DFT results

m-zirconium oxide, Ca incorporated on the Zr sublattice complexed with Si incorporated on the Zr sublattice (Ca_Zr–Si_Zr), charge -1, spin 1/2, about C1 symmetry, nucleus: Zr with 7 O at 2.07 to 2.28 Å, 2.18 Å from the atom with the most spin
functional: HSE
remark: this charge is never the stable one; the isotropic part is numerically unsure by about 3 MHz; the isotropic part lacks core polarization
smallest-magnitude principal value of the ⁹¹Zr hyperfine tensor: 0.61 MHz
A(⁹¹Zr) principal value (middle in magnitude): 5.85 MHz
A(⁹¹Zr) principal value (largest in magnitude): 6.84 MHz